According to DFT (LDA), tetragonal Ag3Pt4Zn (I4/mmm, #139) has a DOS near EF (about ±0.2 eV) of 0.503 states/eV per atom.

According to WC, MoCu2Ni (P4/mmm) (on the lattice of MoRu2Ni) has a DOS near EF (about ±0.2 eV) of 1.127 states/eV per atom, an avg. Fermi velocity vF of 2.214 10⁵ m/s, a spin polarization near the Fermi level of -32.20 % and a maximum site-projected spin moment of 1.005 Bohr magnetons.

At the DFT (PBEsol) level, orthorhombic CaCu (Cmcm, #63) shows a DOS near EF (about ±0.2 eV) of 0.537 states/eV per atom and an avg. Fermi velocity vF of 5.539 10⁵ m/s.

At the DFT (r2SCAN) level, NbZr2TiN4 (Pmm2) (on the lattice of HfZr2TiN4) shows a DOS near EF (about ±0.2 eV) of 0.368 states/eV per atom.

According to AM05, rhombohedral Sn5Ge2Si3 (R3m, #160) (under 3 GPa) has a DOS near EF (about ±0.2 eV) of 0.189 states/eV per atom.

According to hybrid DFT (HSE06), tetragonal NiAu4Ag (P4/mmm, #123) (shear strain of +1.5% between the [100] and [001] directions) has a DOS near EF (about ±0.2 eV) of 0.312 states/eV per atom, an elastic strain energy of 0.229 meV atom⁻¹ and a shear stress of 0.490 GPa.

According to DFT (r2SCAN), trigonal InAuNiSn (P3m1, #156) (under biaxial strain of -0.75% in the (11-20) plane) has a DOS near EF (about ±0.2 eV) of 0.466 states/eV per atom, an avg. Fermi velocity vF of 8.142 10⁵ m/s, a direction-averaged ωp of 7.098 eV, an orientationally averaged ρλ figure of merit of 9.309 10⁻¹⁶ Ω m² and a half-trace of the in-plane stress tensor (compression negative) of -0.876 GPa.

According to hybrid DFT (HSE06), rhombohedral Au2SnSb2 (R-3m, #166) has a DOS near EF (about ±0.2 eV) of 0.403 states/eV per atom.

According to LAK, AuSn (P-6m2) has a DOS near EF (about ±0.2 eV) of 0.432 states/eV per atom and an avg. Fermi velocity vF of 10.82 10⁵ m/s.

At the DFT (PBEsol) level, hexagonal HfScB4 (P6/mmm, #191) shows a DOS near EF (about ±0.2 eV) of 0.220 states/eV per atom, a GH of 229.2 GPa, a Young's modulus (Voigt–Reuss–Hill average) of 515.0 GPa, a C11 of 572.5 GPa, a C12 of 53.95 GPa and a C13 of 99.28 GPa.

At the DFT (r2SCAN) level, TiMo2Sb (Ama2) shows a DOS near EF (about ±0.2 eV) of 0.518 states/eV per atom.

At the rVV10 level, NbSnS2Se2 (P-3m1) (+2.4% biaxial strain in the (0001) plane) shows a DOS near EF (about ±0.2 eV) of 0.451 states/eV per atom, an elastic strain energy of 10.97 meV atom⁻¹ and a half-trace of the in-plane stress tensor (compression negative) of 3.051 GPa.

At the optB86b-vdW level, tetragonal InSn2 (I4/mmm, #139) shows a DOS near EF (about ±0.2 eV) of 0.496 states/eV per atom and an avg. Fermi velocity vF of 10.76 10⁵ m/s.

At the r²SCAN+rVV10 level, tetragonal Sc3Pd2Au (P4/mmm, #123) shows a DOS near EF (about ±0.2 eV) of 0.634 states/eV per atom.

At the v2-sregTM level, cubic Ti4BN3 (Pm-3m, #221) (cell parameters taken from Zr4BN3) shows a DOS near EF (about ±0.2 eV) of 0.488 states/eV per atom.

According to DFT (PBEsol), TiNi2Sn (Fm-3m) has a DOS near EF (about ±0.2 eV) of 0.654 states/eV per atom and an avg. Fermi velocity vF of 3.123 10⁵ m/s.

At the hybrid DFT (HSE06) level, TiIrCoAl (F-43m) (at 4 GPa) shows a DOS near EF (about ±0.2 eV) of 0.202 states/eV per atom, a spin polarization near the Fermi level of 100 % and a maximum site-projected spin moment of 1.578 Bohr magnetons.

According to optB88-vdW, Ti2HfGa5 (I4mm) has a DOS near EF (about ±0.2 eV) of 0.544 states/eV per atom.

According to hybrid DFT (HSE06), tetragonal MgNb2Ni3 (P4/mmm, #123) (+1.6% biaxial strain in (001), no Poisson relaxation) has a DOS near EF (about ±0.2 eV) of 0.514 states/eV per atom, an elastic strain energy of 7.801 meV atom⁻¹ and a half-trace of the in-plane stress tensor (compression negative) of 5.447 GPa.

At the rev-vdW-DF2 level, fluorite-type PtAl2 (Fm-3m) (+2.4% uniaxial strain along [111], other dimensions held) shows a DOS near EF (about ±0.2 eV) of 0.408 states/eV per atom, an avg. Fermi velocity vF of 9.650 10⁵ m/s, an elastic strain energy of 6.005 meV atom⁻¹ and a σ_uniaxial (tensile > 0) of 4.426 GPa.

At the DFT (PBEsol) level, La3AuZn2 (P4/mmm) shows a DOS near EF (about ±0.2 eV) of 0.998 states/eV per atom, a GH of 24.40 GPa, a Young's modulus (Voigt–Reuss–Hill average) of 64.31 GPa, a C11 of 82.01 GPa, a C12 of 51.84 GPa and a C13 of 46.90 GPa.

According to AM05, tetragonal Ru2AuGa4 (I4/mmm, #139) has a DOS near EF (about ±0.2 eV) of 0.513 states/eV per atom.

At the DFT (LDA) level, orthorhombic IrPt2Al3 (Cmmm, #65) (cell parameters taken from IrCu2Al3) shows a DOS near EF (about ±0.2 eV) of 0.448 states/eV per atom.

According to hybrid DFT (HSE06), tetragonal Hf2Zr2O (P4/mmm, #123) has a DOS near EF (about ±0.2 eV) of 0.554 states/eV per atom, a GH of 83.91 GPa, a Young's modulus (Voigt–Reuss–Hill average) of 209.0 GPa, a C11 of 219.9 GPa, a C12 of 86.85 GPa and a C13 of 100.5 GPa.